Calculated properties

## PtNiAl3 [P3m1, no. 156]
PBE results
density of states N(E) averaged over approximately EF ± 0.2 eV: 0.218 states/eV per atom
Voigt–Reuss–Hill shear modulus: 77.45 GPa
Hill-averaged Young's modulus: 195.9 GPa
stiffness matrix element C11: 226.9 GPa
stiffness matrix element C12: 89.02 GPa
stiffness matrix element C13: 84.66 GPa

## SnGeO4 [P-421m, no. 113], (100)-oriented surface, 4.6 Å slab
PBEsol results
electron affinity: 5.93 eV

## Sr4Sn2BiSbP4 [Fmm2, no. 42], Ca-on-Sr substitution (Ca_{Sr}) (next to 5 P and 1 Sn), 1/8 substitution
r2SCAN results
density of states N(E) averaged over approximately EF ± 0.4 eV: 0.259 states/eV per atom

## HfTiSi2 [Pmc21]
PBE results
density of states N(E) averaged over approximately EF ± 0.2 eV: 0.287 states/eV per atom

## Cd3ZnSe2Te2 [Cmm2, no. 35]
PBEsol results
electron effective mass m*: 0.05 mₑ

## WCuAl4 [Cmme, no. 67], (110)-oriented surface, 4.5 Å slab
PBEsol results
average distance from each atom to its closest neighbor: 2.496 Å
vertical distance between the film's topmost and bottommost nuclei: 2.935 Å
closest atom–atom distance: 2.336 Å

## Ge3C [P-6m2, no. 187]
MACE-MPA-0 (machine-learned potential) results
mean atomic volume: 18.3 A^3/atom

## Zn2SSe [R3m, no. 160], (11-20)-oriented surface, 7.8 Å slab
HSE06@PBE results
E_vac − E_VBM: 6.61 eV

## 6H-cadmium iodide [P-3m1, no. 164]
PBEsol results
theoretical Eg: 2.07 eV
experimental value: CdI2 (phase not stated): band gap = 3.1 eV (bulk)

## Zr2SiGe [P21/m, no. 11], Nb-on-Zr substitution (Nb_{Zr}) (next to 3 Ge and 4 Si), doped with 6.25% niobium
PBE results
a: 5.352 Å
lattice constant b: 3.844 Å
cell length c: 7.062 Å
avg. dopant–NN distance (7 neighbors): 2.797 Å
lattice volume change on a per-atom basis: -0.823 %

## B2NP [R3m, no. 160], (11-20)-oriented surface, 7.2 Å slab
vdW-DF-cx results
remark: doubtful: it includes the strain energy of another functional's geometry
surface energy per unit area: 0.94 J m-2

## β-mercury sulfide
PET-OMat-S (machine-learned potential) results
longitudinal wave speed cL in a polycrystal: 3.127 km/s
isotropic aggregate VS: 1.555 km/s
Debye temperature from elastic wave velocities: 173.2 K
experimental value: HgS (cinnabar, P3121): longitudinal speed of sound = 2.4 km/s, transverse speed of sound = 1.27 km/s; HgS (phase not stated): Debye temperature = 152 K (calorimetric, extrapolated to 0 K)

## Pb2SSe [R-3m, no. 166], P-on-S substitution (P_{S}), doped with 25% phosphorus
MS2 results
remark: doubtful
net magnetic moment of the simulation cell (spin only): 0.282 μ_B
maximum local spin moment: 0.037 μ_B

## TaSn2S5Se, neutral Sn vacancy in a sheet, 36-atom cell
PBEsol results
density of states N(E) averaged over approximately EF ± 0.4 eV: 0.147 states/eV per atom

## MgZnCd4O6 [C2, no. 5]
PBE results
mean atomic volume: 15.4 A^3/atom

## SnSi7Ge8 [I-4m2, no. 119], neutral Sn antisite on the Ge site (Sn_{Ge}) (next to 3 Si and 1 Sn), 32-atom cell, chemical potentials of the pure elements
PBE results
remark: doubtful: it includes the strain energy of another functional's geometry
energy of formation: 0.79 eV